- Np$_{2}$PuS$_{6}$ (Immm, No. 71): r2SCAN saturation magnetization 0.57 T
- VCrMnSi (F$\bar{4}$3m, No. 216): r2SCAN saturation magnetization 0.50 T, DOS spin polarization at E$_{F}$ -100 %
- FrMnF$_{4}$ (P4/n, No. 85): r²SCAN+U saturation magnetization 0.45 T
- Ag$_{2}$CuPuO$_{6}$ (C2/m, No. 12): r²SCAN+U saturation magnetization 0.089 T, DOS spin polarization at E$_{F}$ 89 %
- K$_{3}$Na$_{2}$AgF$_{9}$ (C2/m, No. 12): r2SCAN saturation magnetization 0.051 T, DOS spin polarization at E$_{F}$ 100 %
- Na$_{2}$CrNpSe$_{4}$ (P2/m, No. 10): r2SCAN saturation magnetization 0.43 T, DOS spin polarization at E$_{F}$ 100 %
- RhPt$_{2}$Au (P4/mmm, No. 123): r2SCAN saturation magnetization 0.36 T, DOS spin polarization at E$_{F}$ -11 %
- rhombohedral double perovskite Ba$_{2}$LaIrO$_{6}$: r2SCAN saturation magnetization 0.15 T, DOS spin polarization at E$_{F}$ -100 %
- SrCo(SeO$_{4}$)$_{2}$ (R$\bar{3}$, No. 148): r²SCAN+U saturation magnetization 0.23 T
- MgCoNiSn (F$\bar{4}$3m, No. 216): r2SCAN saturation magnetization 0.29 T, DOS spin polarization at E$_{F}$ 17 %
- Y$_{6}$AuSb$_{2}$ (P$\bar{6}$2m, No. 189): r²SCAN+rVV10 saturation magnetization 0.24 T, DOS spin polarization at E$_{F}$ 27 %
- NaAgPuBr$_{6}$ (P$\bar{3}$1c, No. 163): r²SCAN+rVV10 saturation magnetization 0.17 T